DFT results

| Formula | Case | Method | Remark | Result |
|---|---|---|---|---|
| clean RuAl(110) | O atom (bonded to H, and to Al and 2 Ru of the surface) of intact adsorbed OH, coverage 1.00 per nm² | r²SCAN+rVV10 | - | O-H bond distance 0.96 Å; oxygen–aluminum bond distance to the surface 1.83 Å; d_min(O_ads–Ru_surf) 2.22 Å; longest O–Ru bond length to the surface 2.23 Å; height relative to the topmost heavy atom of the surface before adsorption 1.3 Å |
| amorphous phase of In-Ga-Zn-O with 1:3:2 cation stoichiometry | O atom (bonded to 2 In and 2 Ga; 2.39 Å from the defect) at an O vacancy (charge 0; the missing O was bonded to 1 In, 1 Ga and 2 Zn; nearest metals Ga at 1.5 Å, Zn at 1.5 Å, Zn at 2.3 Å, In at 2.7 Å and Ga at 3.4 Å) | LAK on r²SCAN geometries | such values missed their lab check; a learned potential made the glass | oxygen-17 quadrupolar coupling C_Q 1.69 MHz |
| N(CH3)2 on the Al-terminated CuAl2(001) slab (θ phase, initial O adatom density 13.7 per nm²) | 1.46 nm² cell | rev-vdW-DF2 | the surface itself rearranges; the layer rearranges into a lower form than its reference; the layer has a lower arrangement that the search missed; may include a further rebuilding of the surface | smallest bond length between N of the adsorbate and Al of the surface 1.98 Å; d(C–H) in the adsorbate 1.10 Å; d(C–N) in the adsorbate 1.49 Å |
| bare Rh(111) | butanethiol adsorbed, 0.99 nm² cell, gas at 10 Pa | transition-state theory on optB88-vdW//r²SCAN+rVV10 | not checked against measurements; its electronic state is in doubt; r2SCAN+rVV10's magnetism here may be an artefact | lg θ_eq for molecular adsorption at 250 °C, with no reactions considered 0.0 |
| surface-hydroxylated (0001) α-Al2O3 (areal density of bridging OH = 15.3 nm⁻²) | surface O atom (bonded to H and 2 Al, and to Ge of the adsorbate; donating 2 H bonds to O; 0.1 Å above the adsorbate-free surface's top heavy atom) beside intact adsorbed GeH2, coverage 0.73 per nm² | r²SCAN ΔSCF on r²SCAN+rVV10 geometries | its lab check passed, but had no case like this | O 1s BE (vs. E_vac of the adsorbate-free surface, one-point calibration to experiment) 536.29 eV; ΔE_B(O 1s) relative to the substrate line 2.05 eV; initial-state contribution to the substrate-referenced oxygen 1s binding-energy shift 1.82 eV; final-state (screening) contribution to the O 1s binding energy shift from the substrate line 0.23 eV |
| HfI4 on F-terminated monoclinic HfO2(-111), 18.3 F per nm² | coverage 0.76 per nm², intact | rev-vdW-DF2//r²SCAN+rVV10 | not checked against measurements; the surface is metastable, as it has a lower form; at best metastable, as a reacted form is lower in r2SCAN+rVV10; a bond of the surface opens | E_ads (negative for stable adsorption) -0.56 eV |
| amorphous SiO2 with 4.1 OH per nm² | C atom (in a molecule with no bond to the surface; bonded to 3 H and C) of intact adsorbed BuPO3H2, coverage 0.69 per nm² | PBEsol ΔSCF on r²SCAN+rVV10 geometries | not checked against measurements; one small patch, and a learned potential made the glass; the surface is metastable, as it has a lower form | core-level C 1s binding-energy shift (relative to C bonded to 3 H and C in gaseous BuPO3H2) -0.91 eV |
| 4H-SiC(0001):OH (all top Si atoms singly terminated) | C atom (in C5H9N2, which has no bond to the surface; bonded to H, C and N; one of 2 alike) of reacted 1,3-dimethylimidazol-2-ylidene (turned into C5H9N2 (with H from the slab, with no bond to the surface)), coverage 1.02 per nm² | HSE06 ΔSCF on r²SCAN+rVV10 geometries | an idealized termination; other products may be lower | C 1s BE (vs. E_vac of the adsorbate-free surface, one-point calibration to experiment) 292.57 eV; ΔE_B(C 1s) relative to the substrate line 4.72 eV |